Computed values

FeNb8 (Fmmm), (001)-oriented surface, film 20.5 angstroms in thickness; N12; work function 4.3 eV
O2PbZn (P4mm); r2SCAN+rVV10; lattice constant a 3.972 Å; lattice constant c 13.05 Å; density 7.371 g/cm³; mean distance to the nearest neighbour 2.137 Å; mean spacing of the layers 13.05 Å
Ga3InN4 (P-4m2); r2SCAN; lattice constant a 3.257 Å; lattice constant c 9.301 Å
Cu2V3 (I4/mmm), (001)-oriented surface, film 6.9 angstroms in thickness; HSE06; work function 4.6 eV
AgInSn (R3m); PBEsol; formation energy 0.1 eV per atom
CoFe2Ge (F-43m), (110)-oriented surface, film 4.0 angstroms in thickness; r2SCAN; largest spin moment on one atom 3.016 μB
NaLiZnO2 (C2/m), (100) surface, 15.8 Å film; HISS; ionization potential 5.6 eV
AsFrSn (P63mc), (10-10)-oriented surface, film 3.7 angstroms in thickness; r2SCAN; mean distance to the nearest neighbour 2.931 Å; distance between the film's outermost nuclei 3.205 Å; shortest distance between two atoms 2.631 Å
CGeY3 (Cmcm), neutral germanium-on-carbon antisite (Ge_C), 30-atom host supercell; HSE06; density of states within about 0.4 eV of the Fermi level 0.551 states/eV per atom
ScCu2Si (Cmcm), neutral Si vacancy, 32-atom cell, from the pure elements; r2SCAN; formation energy 2.2 eV
Li2O3Ta (Fddd), cadmium substitutional on lithium (Cd_Li) (site 1 of 2), dopant: Cd, 12.5%; r2SCAN (remark: doubtful); lattice constant b 8.497 Å
CuRh2Sr3 (R-3c), neutral vacancy on the rhodium sublattice (V_Rh), supercell size: 24 atoms, reference: pure elements; PBEsol; formation energy 0.4 eV